Formula & System & Theory & Remark & Harmonic vibrational wavenumber ν̃ [cm^-1] & Harmonic frequency of the deuterated isotopologue (D replacing H) [cm^-1] \\
\hline
low-cristobalite SiO$_2$(101) (single-silanol coverage: 4.9 nm⁻²) & band of the bend of OH bonded to Si and Sn (one mode per cell) at the reacting site after the step Sn-O-H* + HfCl4 → Sn-O-HfCl3* + HCl (earlier: SnCl4 binds at O-H and loses Cl as HCl, then H2O replaces the grafted group's Cl with OH, releasing HCl (three times)), lateral cell size 1.6 nm² & r2SCAN+rVV10 & such values missed their lab check in r2SCAN+rVV10; the product may have lower forms & 1138 & 878 \\